First-principles data

1. orthorhombic lanthanum orthoantimonate (Pbcn): MACE-MPA-0+D3(BJ) (machine-learned potential) lowest optical phonon at the zone centre (negative if imaginary) 41.32 cm⁻¹
2. TiRhCoAl (P4mm): PET-OMat-S (machine-learned potential) lowest optical phonon at the zone centre (negative if imaginary) 149.6 cm⁻¹
3. tetragonal Ga₂AlAs₂Sb (I4̄m2): DFT (PBE) lowest optical phonon at the zone centre (negative if imaginary) 57.96 cm⁻¹
4. Sr2HfTiO6 (I4/m): MACE-MPA-0 (machine-learned potential) lowest optical phonon at the zone centre (negative if imaginary) -39.98 cm⁻¹
5. orthorhombic Nb₂AsP (Imm2): DFT (PBEsol) lowest optical phonon at the zone centre (negative if imaginary) 160.0 cm⁻¹
6. AgCuAl3 (P3m1): PET-MAD-S 1.6 (machine-learned potential) lowest optical phonon at the zone centre (negative if imaginary) 99.07 cm⁻¹
7. orthorhombic Sr₃Fe₂O₅ (Immm): DFT (PBEsol) lowest optical phonon at the zone centre (negative if imaginary) 94.38 cm⁻¹
8. orthorhombic Pt₂InAs (Pmn2₁): MACE-MPA-0 (machine-learned potential) lowest optical phonon at the zone centre (negative if imaginary) 47.57 cm⁻¹
9. monoclinic FeCu₄Al₅ (C2/m): EAM (force field) (remark: doubtful: it relaxed to a cell whose proportions differ from the given one's by over 8%) lowest optical phonon at the zone centre (negative if imaginary) -47.62 cm⁻¹
10. rhombohedral CoAgAl₄ (R3̄m): DFT (PBE) lowest optical phonon at the zone centre (negative if imaginary) 90.69 cm⁻¹
11. monoclinic SnGe₂N₄ (P2₁/m): DFT (PBE) lowest optical phonon at the zone centre (negative if imaginary) 75.99 cm⁻¹
12. Co2Cu (P2/m): PET-OMat-S (machine-learned potential) lowest optical phonon at the zone centre (negative if imaginary) 104.3 cm⁻¹
13. trigonal InGaSeTe (P3m1): SevenNet-0+D3(BJ) (machine-learned potential) lowest optical phonon at the zone centre (negative if imaginary) 13.16 cm⁻¹
14. monoclinic In₆Se₅S (Cm): PET-OMat-S+D3(BJ) (machine-learned potential) lowest optical phonon at the zone centre (negative if imaginary) 25.64 cm⁻¹
15. orthorhombic In₂Al₃P₄As (Imm2): DFT (PBEsol) lowest optical phonon at the zone centre (negative if imaginary) 59.13 cm⁻¹
16. GeSb2Se2Te2 (R-3m): DFT (PBEsol) lowest optical phonon at the zone centre (negative if imaginary) 30.22 cm⁻¹
17. rhombohedral Hg₃Zn₂SeTe₄ (R3m): Stillinger-Weber (force field) lowest optical phonon at the zone centre (negative if imaginary) 24.45 cm⁻¹
18. Ni2GeSi (Pmc21): DFT (PBE) lowest optical phonon at the zone centre (negative if imaginary) 122.0 cm⁻¹
19. Cd2Zn3S3Te2 (R3m): SevenNet-l3i5 (machine-learned potential) lowest optical phonon at the zone centre (negative if imaginary) 25.36 cm⁻¹
20. MoGeSi (C2/m): MACE-MPA-0 (machine-learned potential) lowest optical phonon at the zone centre (negative if imaginary) 155.2 cm⁻¹
21. trigonal MgCd₃Se₂Te₂ (P3m1): SevenNet-0 (machine-learned potential) lowest optical phonon at the zone centre (negative if imaginary) 24.35 cm⁻¹
22. rhombohedral Y₂ScAlN₄ (R3m): MACE-MPA-0 (machine-learned potential) lowest optical phonon at the zone centre (negative if imaginary) 111.2 cm⁻¹
23. orthorhombic ScNbN₂Br₂ (Pmm2): MACE-MPA-0+D3(BJ) (machine-learned potential) lowest optical phonon at the zone centre (negative if imaginary) -181.0 cm⁻¹
24. CoCu (C2/m): MACE-MPA-0 (machine-learned potential) lowest optical phonon at the zone centre (negative if imaginary) 97.52 cm⁻¹
25. tetragonal IrCo₂Ga₃ (P4/mmm): PET-OMat-S (machine-learned potential) lowest optical phonon at the zone centre (negative if imaginary) 80.15 cm⁻¹
26. rhombohedral GaBP₂ (R3m): MACE-MPA-0 (machine-learned potential) lowest optical phonon at the zone centre (negative if imaginary) 118.3 cm⁻¹
27. Cs2ZrPAs (Immm): PET-OMat-S (machine-learned potential) (remark: doubtful: it relaxed to a cell whose proportions differ from the given one's by over 8%) lowest optical phonon at the zone centre (negative if imaginary) 59.87 cm⁻¹
28. rhombohedral Ga₃Al₂As₃Sb₂ (R3m): DFT (PBEsol) lowest optical phonon at the zone centre (negative if imaginary) 37.15 cm⁻¹
29. cubic MnCoAlSi (F4̄3m): DFT (PBE) lowest optical phonon at the zone centre (negative if imaginary) 244.4 cm⁻¹
30. WRuO4 (P-421m): PET-OMat-S (machine-learned potential) lowest optical phonon at the zone centre (negative if imaginary) 161.9 cm⁻¹
31. rhombohedral Li₂TaNbO₆ (R3̄): DFT (PBEsol) lowest optical phonon at the zone centre (negative if imaginary) -77.02 cm⁻¹, mean electronic relative permittivity 5.911, long-wavelength refractive index (mean over directions) 2.431, birefringence (extraordinary less ordinary index) 0.110
32. orthorhombic CoPtSi₂ (Pmc2₁): MACE-MPA-0 (machine-learned potential) lowest optical phonon at the zone centre (negative if imaginary) 71.52 cm⁻¹